DFT results

| Compound | Case | Method | Remark | Reverse barrier [eV] |
|---|---|---|---|---|
| clean Si(001)-2x1, rebonded SB-stepped | reaction Ge2H6(g) → Ge2H5* + H* (dissociative adsorption) at two neighbouring rebonded atoms at a step's foot (bare Si and bare Si), 4.73 nm² supercell | HSE06-D3(BJ)//r2SCAN+rVV10 | r2SCAN+rVV10 missed its lab check on barriers; a structure isn't fully relaxed; the steps were kept buckled, though a level form with spins is lower in some methods | 2.12 |